First-principles data

Calculations on C substituting for Se in free-standing monolayer GaSe with HSE06 (remark: the defect holds the carrier little better than the perfect sheet does; such values missed their lab check) yield a charge-state transition level (−1/−2) referenced to the VBM of 3.29 eV, a charge-state transition level (−1/−2) under the CBM of -0.45 eV and a (-1/-2) transition level referenced to vacuum of -3.02 eV.
With scalar-relativistic PBE0, we obtain for an isolated pair of neutral Ir and Au atoms (lowest electronic state found, relative to the separate atoms) (remark: not checked against measurements) an interaction potential at an internuclear distance of 1 Å of 331.9 eV and an interaction potential at an internuclear distance of 1.1 Å of 206.3 eV.
With RPBE, we obtain for vacancy-mediated Cr diffusion on the Cu sublattice in Cu (path: the lowest for long-range travel) (remark: a rival form or path lies close; the same calculation in PBEsol missed its lab check) a lowest eigenvalue of the saddle-point elastic dipole tensor relative to the orientation-averaged ground state (positive for lattice expansion) of -0.9 eV, an intermediate principal value of the saddle-point elastic dipole tensor relative to the orientation-averaged ground state (positive = expansive) of 0.0 eV and a maximum eigenvalue of the elastic dipole difference P_saddle − ⟨P_gs⟩, with ⟨ ⟩ the average over orientations (positive = expansive) of 5.2 eV.
Calculations on an In atom (bonded to 6 O; 2.93 Å from the defect) at interstitial H (charge -1; as a hydroxyl; nearest metals In at 2.7 Å, In at 2.7 Å, In at 2.7 Å, In at 2.8 Å and In at 2.9 Å) in amorphous ternary oxide containing indium and gallium in a mole ratio of 3 to 1 with r2SCAN (remark: not checked against measurements; a learned potential made the glass; it may ionize in a larger cell; metals trap two of the electrons, and in HSE06 such forms are almost never as stable as charge +1; without the cell's charged background, about 0.2 eV higher per unit of positive charge; with the core hole its sign may differ) yield a ΔE_B(In 1s, initial state) with respect to the pristine-film In average of -0.47 eV and a defect-induced initial-state shift in the In 1s binding energy of the same atom of 0.02 eV.
With rev-vdW-DF2, we obtain for the reaction SiH3Cl* → SiH2Cl* + H* on Si-terminated Mo3Si(110) a Si-H bond length in the transition state (breaking bond) of 2.34 Å, a rigid-slab imaginary frequency at the first-order saddle point, given as a positive number of 388 cm^-1, a net Bader charge on the adsorbate in the activated complex of -0.59 e and a change in forward activation energy on including zero-point energy of -0.07 eV.
With harmonic transition-state theory on rev-vdW-DF2, we obtain for the surface reaction TiF4* + SiI3* ⟶ TiF3* + SiFI3* on the Si-terminated C54-TiSi2(111) slab (remark: this method missed its lab check on barriers; DFT didn't follow the whole path; further bonds break past the saddle) a log10 of the forward reaction rate per site in s⁻¹ at unit coverages and 200 °C of 2.4, a log10 of the forward reaction rate per site in s⁻¹ at unit coverages and 300 °C of 4.0, a log10 of the forward reaction rate per site in s⁻¹ at unit coverages and 400 °C of 5.1 and a log₁₀(k_−1/s⁻¹), reverse step, per site with θ = 1 for each reacting adsorbate, T = 300 °C of 9.7.
Calculations on the initial uptake of tricarbonyl(1,3-cyclohexadiene)ruthenium after the inhibitor acetic acid (100 Pa; a full layer wherever it stays) on bare Ru(0001) surface relative to amorphous SiO2 with 4.1 OH nm⁻² (gas-phase precursor at a pressure of 10 Pa) with transition-state theory on optB88-vdW//r²SCAN+rVV10 (no better than guessing on published processes) (remark: r2SCAN+rVV10 missed its lab check on sticking probabilities; first steps on ideal surfaces, not a film's selectivity; one patch of a glass that a learned potential made; the slab has a lower form; this approach missed its lab check on selectivity; uptake on Ru(0001) is rough) yield a log10 of the ratio of the uptake rate on Ru(0001) to that on SiO2 at 150 °C of -14.9.
With rev-vdW-DF2, we obtain for CH3NH2* decomposition to CH3* and NH2* over the Si-terminated (210) facet of HfSi (lattice parameters ordered b < c < a) (remark: this method missed its lab check) a barrier height from the adsorbed reactant to the transition state of 2.11 eV and an energy of the activated complex relative to the reactant in the gas phase of 0.62 eV.
Calculations on layered hexagonal AlN doped with 8.33 cat% B, held flat (on a wurtzite-phase (0001) template at -2% epitaxial strain, single quasirandom Al44B4N48 supercell) with HSE06 on r²SCAN+rVV10 geometries (remark: this method missed its lab check) yield a computed band gap (counting any defect levels) of 5.17 eV.
With rev-vdW-DF2, we obtain for decomposition of adsorbed CCHCHCH(C)O to adsorbed CHCHC and adsorbed CCHO on the Ir(211) surface (remark: not checked against measurements) a reaction energy for separately adsorbed reactants and products of -0.66 eV.
With rev-vdW-DF2, we obtain for Ru(cyclo[CCHCHCHCH]) adsorbed on Ru(0001) precovered with 3.9 CN per nm² (A = 1.02 nm²) (remark: this method missed its lab check on clean surfaces) a formation energy, ΔE_form, using solid Ru, CH4 gas and H2 gas as references of 5.24 eV.
With r2SCAN, we obtain for an O atom (bonded to 3 In and 1 Zn; 2.86 Å from the defect) at an O vacancy holding one H (charge -1; as H on metal; the missing O was bonded to 1 In and 3 Zn; nearest metals Zn at 1.6 Å, Zn at 1.8 Å, In at 2.0 Å, Zn at 2.2 Å and Zn at 3.1 Å) in amorphous In-Ga-Zn oxide (In:Ga:Zn = 5:1:6) (remark: not checked against measurements; a learned potential made the glass; it may ionize in a larger cell; metals trap two of the electrons, and in HSE06 such forms are almost never as stable as charge +1; without the cell's charged background, about 0.2 eV higher per unit of positive charge; with the core hole its sign may differ) a ΔE_B(O 1s, initial state) with respect to the pristine-film O average of 0.08 eV and a defect-induced initial-state shift in the O 1s binding energy of the same atom of 0.09 eV.
With PBEsol, we obtain for substitutional Si on the Ti site in the TiN(111)/orthorhombic Hf0.5Zr0.5O2/TiN(111) stack with 5.6 extra O atoms per nm² (topmost electrode plane facing the oxide at interface 1, 3 N + 3 O ligands, N_s = 6.3×10¹³ cm⁻²) (remark: one site in one model; not checked against measurements) a defect formation energy at the Fermi level of the electrode, relative to Si and hcp Ti of 3.64 eV.
With rev-vdW-DF2//r²SCAN+rVV10, we obtain for the reaction Cl* + H* → HCl(g) (recombinative desorption) with one atom from each of two neighbouring top atoms that aren't dimerised (GeH-Cl and GeH-H) on otherwise H-terminated Ge(001)-2×1 with +1.5% in-plane strain (surface supercell of 2.64 nm²) (remark: not checked against measurements) an energy change of reaction, final state = separated products of 0.51 eV, a reaction energy with products still adsorbed of 0.37 eV and an energy of desorption of the gaseous product of 0.14 eV.
With BEEF-vdW on rev-vdW-DF2 geometries, we obtain for an ordered monolayer of the amine C10H6F17N (R-NH2 → RNH2*, R = 1H,1H,2H,2H-perfluorodecyl) on clean Cu2O(111) (packing density 1.61 molecules/nm², 1 per supercell) (remark: not checked against measurements; a non-stoichiometric surface may be more stable; includes a rearrangement of the surface; the reference surface relaxed to a lower form) an energy of reaction per attached molecule starting from the unfunctionalised substrate and the gas (negative if downhill) of -2.19 eV.
Calculations on a Hf atom (in Cl3Hf; bonded to 3 Cl, and to Si of the surface) of the adsorbed product of the step Si-H* + HfCl4 → Si-HfCl3* + HCl on Si(100)-(2×1), with one H on each dimer atom (coverage 0.85 per nm²) with HSE06 ΔSCF on r²SCAN+rVV10 geometries (remark: not checked against measurements; the product may have lower forms; less sure, as electrons probably drifted into a level that the hole pulls down; less sure for a transition metal in a compound) yield a ΔE_B(Hf 4f7/2) relative to Hf bound to 4 Cl in HfCl4(g) of -2.62 eV.
With r²SCAN-D4//ωB97X-D3(BJ), we obtain for the gas-phase dissociation SiH2(OiPr) → SiH(OiPr) + H (remark: not checked against measurements) a ΔE_diss(0 K) of 2.54 eV.
With r²SCAN-D4//ωB97X-D3(BJ), we obtain for the capture of a free electron by vapor-phase W(PF3)2 with dissociation to W(PF3)⁻ + PF3 (remark: not checked against measurements; a ground state's spin is unsure) a 0 K thermochemical limit for the reaction of 0.49 eV.
Calculations on adsorbed layer of H atoms on Si/Ti-terminated Ti5Si3(0001) (A = 1.44 nm²) with r²SCAN+rVV10//rev-vdW-DF2 (remark: not checked against measurements; run without spin, with rev-vdW-DF2's change with spin added) yield an adlayer formation energy per adsorbate at 2.1/nm², with gas-phase H2 as the reference state of -1.48 eV, an adlayer formation energy per adsorbate at 4.2/nm², with gas-phase H2 as the reference state of -1.04 eV, an adlayer formation energy per adsorbate at 14.6/nm², with gas-phase H2 as the reference state of -0.53 eV and an adlayer formation energy per adsorbate at 23.6/nm², with gas-phase H2 as the reference state of -0.27 eV.
Calculations on the reaction Ni(acac)* → Ni(CH3C(O)CHC(CH2)O)* + H* on Ni(111) (acac: acetylacetonate) with r²SCAN+rVV10//rev-vdW-DF2 (remark: the same calculation in rev-vdW-DF2 missed its lab check) yield a barrier height from the adsorbed reactant to the transition state of 0.36 eV.
Calculations on the aqueous cleavage of the Si-O bond of SiF2-O in the ring SiF2O(SiH2O)4 (a cluster model of SiO2) by water (helped by H3PO4) (3 added explicit waters, c(etchant) = 1 mol/L, along the associative path) with PBE0-D3(BJ)/SMD//B3LYP-D4 (remark: this method missed its lab check) yield a Gibbs free energy barrier at 25 °C (largest rise from the reactants or any preceding minimum) of 57.6 kJ mol⁻¹ and a log10 of the pseudo-first-order Eyring rate constant per bond in s⁻¹ at 25 °C and 1 mol/L etchant of 2.7.
Calculations on an O atom (neighbours Ga at 1.83 Å (which has 4 O), In at 2.09 Å (5 O), In at 2.19 Å (5 O)) in amorphous InGaZnO4 of low density (5.24 g/cm³) (defect-free, quenched sample 4, 1 eV broadening, energy scale calibrated to ZnO's measured peak) with r²SCAN with half a core hole (remark: such values missed their lab check; a learned potential made the glass) yield an O K-edge XANES onset energy at σ = 0.25 Mb of 531.57 eV, an O K-edge XAS centroid (528–548 eV) of 538.77 eV, a location of the 1st of 5 maxima in the O K-edge absorption cross-section of 533.2 eV, an energy of the 2nd of 5 maxima in the oxygen K-edge X-ray absorption spectrum of 536.6 eV, a position of the 3rd of 5 oxygen K-edge X-ray absorption peaks of 539.4 eV and an E_peak (O K-edge XAS, peak 4 of 5) of 543.2 eV.
Calculations on the reaction NH3(g) → NH2* + H* (dissociative adsorption) at two neighbouring top atoms (bare Si and bare Si) on otherwise hydrogen-covered 4H-SiC(0001) (surface supercell of 0.98 nm²) with ωB97M-V//r²SCAN+rVV10 (remark: r2SCAN+rVV10 missed its lab check on barriers; a spin crossing wasn't calculated) yield an activation barrier relative to the adsorbed state of 0.22 eV and an activation energy for the back reaction of 2.22 eV.
Calculations on the complex formed by F replacing N and F replacing N in GaN (ground-state configuration in each charge state) with HSE06 (remark: not checked against measurements) yield a relaxation volume at charge +2, Fermi level at the top of the valence band of 11.7 Å^3, a relaxation volume in charge state +2 with the Fermi level at the conduction band minimum of 23.9 Å^3, a gradient of formation energy against tensile biaxial strain, (001) plane, charge +2, p-type limit (E_F at VBM) of -294 meV/%, a strain sensitivity of the defect formation energy under [100] uniaxial tensile stress, signed minimum over orientations (q = +2, Fermi level at VBM) of -182 meV/% and a formation energy change per unit tensile strain under [100] uniaxial stress, highest value over orientations, q = +2, E_F at the valence band maximum of -57 meV/%.